| crystal | space group | method | remark | result |
|---|---|---|---|---|
| orthorhombic Ga3AlAsP2Sb | Amm2, #38 | LDA | doubtful: it includes the strain energy of another functional's geometry | energy relative to the Pmm2 order -9.192 meV/atom |
| rhombohedral B5P3As2 | R3m, #160 | PBE0 | - | calculated band gap 2.44 eV |